Within WC, Cd substituting for Al (next to 3 Ag, 6 Al, 4 Co and 1 Ru) in Ru2Co3AgAl6 in P-3m1 (16.7% Cd) is found to have a density of states within about 0.4 eV of the Fermi energy of 0.626 states/eV per atom, a spin polarization ratio near the Fermi energy of -13.20 %, a net magnetic moment of the simulation cell (spin only) of 0.764 μB and a largest on-site spin moment of 0.619 μB.

Cu substituting for Zn in ZnSiP2 in P3m1 (25% Cu) was studied in PBEsol (remark: doubtful: the k-mesh, or the interpolation on it, may be too coarse), where its density of states within about 0.4 eV of the Fermi energy equals 0.221 states/eV per atom.

Within PBE, orthorhombic NiGe is found to have a density of states within about 0.4 eV of the Fermi energy of 0.341 states/eV per atom.

Within PW91, a neutral Sn antisite on the C site (next to 3 Si and 1 Sn) in ordered Ge$_{0.5}$SiSn$_{0.5}$C in P3m1, #156 (24-atom cell) is found to have a density of states within about 0.4 eV of the Fermi energy of 0.118 states/eV per atom.

A15 Nb$_{3}$Sn was studied in optB88-vdW, where its density of states within about 0.4 eV of the Fermi energy equals 1.182 states/eV per atom.

Zr$_{3}$WCo$_{2}$Si$_{3}$ in Amm2, #38 was studied in PBE, where its density of states within about 0.4 eV of the Fermi energy equals 0.574 states/eV per atom.

Ge substituting for Si in TaSiAs in P4/nmm (under +1% of biaxial strain in the (001) plane, 1 in 8) was studied in r²SCAN, where its density of states within about 0.4 eV of the Fermi energy equals 0.230 states/eV per atom.

Within r²SCAN, Cd substituting for Na in NaSn5 in P-421m (1 in 4) is found to have a density of states within about 0.4 eV of the Fermi energy of 0.251 states/eV per atom.

Within LAK, a Rb atom occupying a Ba lattice site in double perovskite Ba$_{2}$MnMoO$_{6}$ (25% Rb) is found to have a density of states within about 0.4 eV of the Fermi energy of 0.101 states/eV per atom, a net magnetic moment of the simulation cell (spin only) of 9 μB and a largest on-site spin moment of 4.118 μB.

Within PBE, α-Zr (10$\bar{1}$0) (13.8 Å film) is found to have a density of states within about 0.4 eV of the Fermi energy of 1.310 states/eV per atom.

Within PBE, a neutral Ni vacancy defect in PdNiAs in P31m, #157 (27-atom cell) is found to have a density of states within about 0.4 eV of the Fermi energy of 0.586 states/eV per atom.

A Hg atom occupying a Sb lattice site in SbVS$_{4}$ in P$\bar{6}$m2, #187 (1 in 4) was studied in PBE+D3(BJ), where its density of states within about 0.4 eV of the Fermi energy equals 0.626 states/eV per atom, its spin polarization ratio near the Fermi energy equals -11.24 % and its largest on-site spin moment equals 0.480 μB.

Within PBE, Ta$_{2}$NbGe$_{6}$ in C222, #21 is found to have a density of states within about 0.4 eV of the Fermi energy of 0.347 states/eV per atom, a Hill shear modulus of 106.6 GPa, a Hill Young's modulus E$_{H}$ of 257.9 GPa, an ω$_{max}$(Γ) of the simulation cell of 253.3 cm^-1 and an E$_{mix}$ (ref. TaGe$_{2}$ and NbGe$_{2}$, both P6222) of -1.114 meV per atom.

Ta in Im-3m was studied in LDA, where its density of states within about 0.4 eV of the Fermi energy equals 1.258 states/eV per atom.

BaAl$_{2}$P$_{2}$ in P6$_{3}$/mmc, #194 was studied in PBE, where its density of states within about 0.4 eV of the Fermi energy equals 0.101 states/eV per atom.

Within PBE, a neutral B interstitial in TaNb3C4 in P-6m2 (32-atom cell) is found to have a density of states within about 0.4 eV of the Fermi energy of 0.346 states/eV per atom.

Mg$_{17}$Tl$_{6}$Al$_{6}$ in C2, #5 was studied in vdW-DF (remark: doubtful), where its density of states within about 0.4 eV of the Fermi energy equals 0.336 states/eV per atom.

Within PBE, a Mn atom occupying a Mg lattice site (next to 4 In and 8 Mg) in Mg$_{6}$AgIn in P4/mmm, #123 (1 in 24) is found to have a density of states within about 0.4 eV of the Fermi energy of 0.441 states/eV per atom, a spin polarization ratio near the Fermi energy of -7.03 %, a net magnetic moment of the simulation cell (spin only) of 3.736 μB and a largest on-site spin moment of 3.786 μB.

Within PBE, a neutral O vacancy defect in NiO in Fm$\bar{3}$m, #225 (32-atom cell) (remark: doubtful) is found to have a density of states within about 0.4 eV of the Fermi energy of 1.089 states/eV per atom.

Within r²SCAN, Ga substituting for Ge in A15 Nb3Ge in Pm-3n (1 in 8) (remark: doubtful: the average over energy may be far from the value at the Fermi level itself, and can even change the other way) is found to have a density of states within about 0.4 eV of the Fermi energy of 1.049 states/eV per atom.

PtNi$_{2}$ in P$\bar{3}$m1, #164 was studied in r²SCAN, where its density of states within about 0.4 eV of the Fermi energy equals 1.174 states/eV per atom, its spin polarization ratio near the Fermi energy equals -72.39 % and its largest on-site spin moment equals 0.857 μB.

Within r²SCAN, neutral interstitial O in FeNiB$_{2}$ in I$\bar{4}$m2, #119 (32-atom cell) is found to have a density of states within about 0.4 eV of the Fermi energy of 0.413 states/eV per atom, a spin polarization ratio near the Fermi energy of -10.03 %, a net magnetic moment of the simulation cell (spin only) of 11.08 μB and a largest on-site spin moment of 1.544 μB.

An Al atom occupying an Ir lattice site in IrO$_{2}$ in Pa$\bar{3}$, #205 (12.5% Al) was studied in revTPSS, where its density of states within about 0.4 eV of the Fermi energy equals 0.563 states/eV per atom.

NiCuAl$_{5}$ in R3m, #160 was studied in PBEsol, where its density of states within about 0.4 eV of the Fermi energy equals 0.386 states/eV per atom.

Within PBEsol, In substituting for Ge (site 1 of 2) in Ge2SbGaTe5 in P3m1 (25% In) is found to have a density of states within about 0.4 eV of the Fermi energy of 0.316 states/eV per atom.

Within PBEsol, TaTi$_{3}$Si$_{3}$Ge in Pmm2, #25 is found to have a density of states within about 0.4 eV of the Fermi energy of 0.592 states/eV per atom.

Neutral interstitial H in face-centered cubic Pt (27-atom cell) was studied in PBE, where its density of states within about 0.4 eV of the Fermi energy equals 1.356 states/eV per atom.

Zr$_{3}$CN$_{2}$ in P$\bar{3}$m1, #164 was studied in r²SCAN, where its density of states within about 0.4 eV of the Fermi energy equals 0.283 states/eV per atom.

TaSnSe$_{4}$ in P$\bar{3}$m1, #164 was studied in r²SCAN (remark: doubtful), where its density of states within about 0.4 eV of the Fermi energy equals 0.500 states/eV per atom.

Within LDA, a Ga atom occupying a Si lattice site (site 3 of 3) in TaSiC$_{2}$ in P3m1, #156 (1 in 9) is found to have a density of states within about 0.4 eV of the Fermi energy of 0.312 states/eV per atom.

Within PBE, a neutral vacancy (site 1 of 2) in 9R Li (48-atom cell) is found to have a density of states within about 0.4 eV of the Fermi energy of 0.456 states/eV per atom.

Within PBE, a neutral Nb vacancy defect (next to 2 Ge and 8 Si) in NbWGeSi$_{3}$ in Pm, #6 (24-atom cell) is found to have a density of states within about 0.4 eV of the Fermi energy of 0.330 states/eV per atom.